{"formula": "vacuum-separated Hf0.5Zr0.5O2 (001) slab containing 6 cation planes and constructed from the non-centrosymmetric orthorhombic structure (space group Pca2_1)", "case": "polar axis c, Hf and Zr in alternate planes, 1×2 cell, with 1 × (O²⁻ added on the positive face and O²⁻ taken off on the negative face) per 53 Å² cell", "xc": "r2SCAN+rVV10", "remark": "not checked against measurements; it may have no barrier to the lower form; only metastable", "surface stress along the cell's 5.04 Å edge (positive if tensile) [N/m]": -0.02, "surface stress perpendicular to the cell's 5.04 Å edge (positive if tensile) [N/m]": 1.63}
{"formula": "unsupported (112) nanosheet comprising 8 cationic layers of t-HfO2 (P42/nmc)", "case": "indexed on a 3.6 × 3.6 × 5.2 Å cell, with 2 H2O taken up on each face per 36 Å² cell", "xc": "r2SCAN+rVV10", "remark": "not checked against measurements; it may have no barrier to the lower form; only metastable", "surface stress along the cell's 5.04 Å edge (positive if tensile) [N/m]": -1.57, "surface stress perpendicular to the cell's 5.04 Å edge (positive if tensile) [N/m]": 2.05, "magnitude of the shear surface stress along the cell's 5.04 Å edge [N/m]": 0.03}